Simulation summary

Crystal, System, Method, Remark, Migration barrier of the Ir self-interstitial (along [-101]) [eV], Migration barrier of the Ir self-interstitial (along [1-21]) [eV]
Ir self-diffusion along the coincidence interface of Ir(111) with bcc Ta(110), "matched at 6:5 surface cells, rotated by 19.5°, Ta strained by 0.8% and -1.3%", r2SCAN, "this method missed its lab check; an idealized interface; metastable, as the host can rebuild around the defect; the defect probably lies lower away from the interface; may depend on the cell's width", 4.20, 4.20